Calculated properties

Within r²SCAN, O solute at the (11-22)[1-100] symmetrical tilt grain boundary in hcp Ru (solute on the roomiest Ru site, 0.95 nm² of boundary per solute atom) (remark: this method missed its lab check; the solute relaxes over 1 Å off that site) is found to have a segregation energy from interstitial solution in bulk ruthenium (negative when the solute is bound) of 0.08 eV.